Simulation summary

formula	symmetry	system	method	result
ZrTaCSi	R3m	-	PBEsol	atomic volume 15 Å3/atom
CdAlGaS4	P2	+2% strain along the [100] axis, no transverse cell relaxation	PBE	mean nearest-neighbor separation 2.333 Å; minimum first-shell coordination distance d_min of Cd 2.580 Å; distance from Cd to its farthest first-shell neighbor 2.584 Å
MgZnO2	R3m	-	RPBE	atomic volume 13 Å3/atom
HfPdSe4	P2/m	-	rev-vdW-DF2	atomic volume 23 Å3/atom
CoNiGeSi	P4mm	under biaxial strain of -1.5% in the (100) plane	LDA	atomic volume 12 Å3/atom
MnFeGe2	P2_1	[100] axis strained uniaxially by +1.6%	LDA	mean density of states in a window of roughly ±0.2 eV centred on EF 0.862 states/eV per atom; spin polarization near EF -49.98 %; maximum local spin moment 1.871 μB
In2GaAlN4	I-4	-	HSE06@PBE	theoretical VBM–CBM gap 2.0 eV
NaBaTiBiO6	F-43m	external pressure of 6 GPa	PBE	atomic volume 13 Å3/atom